formula, symmetry, system, theory, remark, result
RbLi2H3, Immm, -, r2SCAN, -, ρ 2.138 g/cm³; mean NN distance 2.119 angstrom; lattice parameter a 3.962 angstrom; b 3.977 angstrom; unit cell dimension c 10.09 angstrom; average Li-site bond length (5 nearest neighbors) 2.044 angstrom
Rh3CoGa2, P-3m1, -, LDA, doubtful: it includes the strain energy of another functional's geometry, formation energy per atom -0.4 eV/atom
Sc8In, I4/mmm, -, PET-OMat-S (machine-learned potential), -, formation energy per atom -0.1 eV/atom
TlInSeCl6, I-4, "-2.4% uniaxial strain along [001], other dimensions held", r2SCAN+rVV10, -, theoretical minimum direct energy gap 2.457 eV